We ran DFT (r2SCAN) on ordered Zr$_{0.5}$Hf$_{0.5}$C in P4/mmm, #123 and found that its calculated band gap is 0.0 eV. When HfTaZr$_2$N$_4$ in P-6m2, #187 (cell parameters taken from Zr$_2$TaNbN$_4$) is calculated with DFT (PBE), the calculated band gap is 0.0 eV. We ran mBJ on BeLiAs in P4/nmm, #129 and found that its calculated band gap is 1.6 eV. When InSb (indium monoantimonide) is calculated with hybrid DFT (HSE06), the calculated band gap is 0.2 eV. Measurements on it find a band gap of 0.18 eV (zincblende, 298 K).